Calculated properties

We ran HSEsol on tetragonal ordered NaBeAs₀.₅P₀.₅ (P4mm, no. 99) and found that its calculated direct gap Eg^dir is 2.09 eV, its crystal density is 2.91 g/cc and its signed distance to the hull of all other phases (positive above) is 8 meV atom⁻¹. When tetragonal Ba₂Ag₃O₄Br₂ (I4/mmm, no. 139) is calculated with rev-vdW-DF2, the crystal density is 5.58 g/cc, the signed distance to the hull of all other phases (positive above) is 86 meV atom⁻¹ and the density of states at the Fermi energy is 0.23 per eV per atom.